Calculated properties

[RPBE] dangling bond on an N atom bonded to two Si and one Ga, near Si3N4/polar-Al0.25Ga0.75N interfaces, 1.4 Å into the amorphous Si3N4 from interface 1, the metal face, (0001), of Al0.25Ga0.75N against Si3N4, total charge 0, reaction: N-H + H′2 → N-H′ + HH′ (remark: one path at one site in one model; more than one step, with one saddle converged; not checked against measurements): energy of the activated complex (ref. charge-neutral passivated site alone and free H2) = 2.43 eV